Computed values

crystal, space group, case, theory, remark, result
"ZnEt2 adsorbed on Ru(0001), with a quarter layer of O in hcp hollows (2×2)", -, "non-dissociative adsorption, θ = 0.57 nm⁻²", r2SCAN+rVV10, "at best metastable, as a reacted form is lower in r2SCAN+rVV10", surface deformation energy 0.05 eV; energy cost of distorting the adsorbate from its free geometry to its adsorbed geometry 0.26 eV; E_int between the deformed adsorbate and surface -1.83 eV; change in nonlocal dispersion energy on adsorption -0.65 eV
monoclinic hafnium oxide, -, "vacancy–Mg defect pair (V_O–Mg_Hf), charge +1, spin 1/2, on the O site with 3 Hf at a mean 2.08 Å, about C1 symmetry, nucleus: Hf with 7 O at 2.08 to 2.29 Å, 3.88 Å from the atom with the most spin", DD-PBE0 on HSE06 geometries, this charge is never the stable one, Voronoi spin population of the atom -0.002 electrons
gas-phase dissociative ionization e⁻ + SiCpH3 → SiCpH2⁺ + H + 2 e⁻, -, -, r2SCAN-D4//ωB97X-D3(BJ), not checked against measurements, reaction threshold energy from thermochemistry at 0 K 9.85 eV
wurtzite AlN with Cr on 33.3% of the cation sites, -, "stress-free, one quasi-random Al32Cr16N48 cell, lowest unconstrained path found for polarization reversal in 48 formula units", r2SCAN+rVV10, "not checked against measurements; a structure has almost no gap, so the k-mesh may be too coarse; the saddle is unconfirmed; an electronic state is unsure", "transition-state energy for polarization switching, relative to the initial polar state 81.1 meV per formula unit"
amorphous In-Ga oxide (In:Ga = 2:1), -, "In atom (bonded to 6 O; to 7 O without the defect; 2.63 Å from the defect) at an O vacancy holding two H (charge +2; as one H on metal and a hydroxyl; the missing O was bonded to 4 In; nearest metals In at 2.1 Å, In at 2.2 Å, In at 2.3 Å, In at 2.6 Å and In at 3.6 Å)", r2SCAN, "such values missed their lab check, which had only other elements; a learned potential made the glass", ¹¹⁵In quadrupolar coupling constant C_Q -241 MHz; asymmetry parameter η of the electric field gradient tensor 0.64
sublimation 1/3 Al3(OMe)3Cl6(s) → AlCCl2H3O(g), -, 4 formula units per primitive cell of the P21/c molecular crystal, r2SCAN-D4//rev-vdW-DF2, the same calculation in rev-vdW-DF2 missed its lab check on differences between like compounds, sublimation energy at 0 K without ZPE 205.8 kJ mol⁻¹; ΔH_subl at T = 298 K 199.4 kJ mol⁻¹
RuO2(110)-supported Rh_5 cluster (bare support), -, lowest in energy among the heaped or upright isomers, PBEsol, the slab's magnetism may be an artefact, "minimum Rh-Rh interatomic distance in the cluster 2.38 Å; nearest-neighbor distance to a surface O atom 1.97 Å; overall charge state of the cluster from Bader charge analysis 1.30 e; sum of the Hirshfeld spin moments of the cluster atoms 0.4 μB; metal–support adhesion energy of the whole cluster, with the free cluster held in its adsorbed shape (positive if bound) 8.96 eV"
Hf0.5Zr0.5O2:Eu (18.8 cat%) in the monoclinic P21/c phase with compensating V_O on 4.69% of sites, -, "fully relaxed Hf13Zr13Eu6O61 supercell, one special quasi-random structure", PBEsol, -, "orientationally averaged static dielectric constant, clamped cell 19.0; smallest principal component of the clamped static dielectric tensor 16.7; middle principal static relative permittivity at fixed strain 19.6; highest principal component of the static clamped-strain permittivity 20.7"
Sr3Rh8B6, Fmmm, "r2SCAN structure, axes a < b < c", r2SCAN + spin-orbit coupling + Boltzmann transport with a constant mean free path, not checked against measurements, "[ρ(B) − ρ(0)]/ρ(0) (orbital, B ⊥ J, mean of three axes, Bλ = 100 T nm) 1.9 %; [ρ(B) − ρ(0)]/ρ(0) (orbital, B ⊥ J, mean of three axes, Bλ = 1000 T nm) 60 %; orbital magnetoresistance with field parallel to current (average of three axes, B times mean free path = 100 T nm) 0.53 %; orbital magnetoresistance with field parallel to current (average of three axes, B times mean free path = 1000 T nm) 10 %"
solid Sn(C5H10NO2)4 (C5H10NO2 has SMILES CCN(CC)C(=O)[O-]), -, 2 formula units per primitive cell of the C2/c molecular crystal, rev-vdW-DF2, this method missed its lab check on differences between like compounds; this functional's sublimation energies depend on the pseudopotentials, sublimation energy at 0 K without ZPE 212.0 kJ mol⁻¹; Δ_subH at 298 K (approximated by static Δ_subE − 2RT) 207.1 kJ mol⁻¹; cohesive energy of the crystal relative to unrelaxed molecules 226.1 kJ mol⁻¹; intramolecular energy change on going from the crystal conformation to the relaxed gas-phase conformation -14.0 kJ mol⁻¹
an isolated pair of neutral Si and W atoms, -, "lowest electronic state found, relative to the separate atoms", scalar-relativistic ωB97M-V, "not checked against measurements; lacks spin-orbit coupling, which matters here", energy relative to the separated atoms at R = 0.9 Å 185.4 eV; energy relative to the separated atoms at R = 1 Å 117.5 eV; energy relative to the separated atoms at R = 1.1 Å 74.48 eV; energy relative to the separated atoms at R = 1.2 Å 47.53 eV; energy relative to the separated atoms at R = 1.3 Å 29.90 eV; energy relative to the separated atoms at R = 1.4 Å 18.45 eV
amorphous InGaZnO4 (cooled at 270 K/ps), -, "O atom (bonded to 3 In at 2.01 to 2.08 Å), defect-free, quenched sample 2", LAK on r2SCAN geometries, such values missed their lab check; a learned potential made the glass, ¹⁷O quadrupolar coupling constant C_Q 5.18 MHz
α-cristobalite SiO2(101) with 4.9 NH2 per nm², -, "band of the symmetric N-H stretch of NH2 bonded to Si (4 modes per cell) at the reacting site after the step N-H* + HfCl4 → N-HfCl3* + HCl, 1.6 nm² cell", PBEsol, "not checked against measurements; one of several forms of this termination; the product may have lower forms; rough, from few k-points", IR band intensity per simulation cell (sum over both field directions parallel to the surface) 530 km/mol
the second transition state in the aqueous cleavage of the Si-O bond of SiF2-O in the ring SiF2O(SiH2O)4 (a cluster model of SiO2) by H3PO4, -, "3 further explicit waters, etchant at 1 mol/L, associative path; at this point: H transfer", B3LYP-D4/C-PCM, -, length of the Si–O bond to the leaving group 1.826 Å; absolute value of the imaginary frequency 600 cm⁻¹
SiH2Cl2* on Co/Si-terminated CoSi(100), -, -, detailed balance with unit sticking on rev-vdW-DF2, "this method missed its lab check on binding energies; some starts fell apart, so it may be short-lived", base-10 logarithm of the desorption rate constant in s⁻¹ at 200 °C -0.3; base-10 logarithm of the desorption rate constant in s⁻¹ at 300 °C 2.7; base-10 logarithm of the desorption rate constant in s⁻¹ at 400 °C 4.7
isolated system of one neutral neon atom and one neutral calcium atom, -, "lowest state found, head-on (180° c.m. scattering), c.m. energies", scalar-relativistic ωB97M-V, not checked against measurements, r_min at 1 eV 1.996 Å; r_min at 3 eV 1.702 Å; r_min at 10 eV 1.413 Å; r_min at 30 eV 1.137 Å; r_min at 100 eV 0.816 Å; r_min at 300 eV 0.593 Å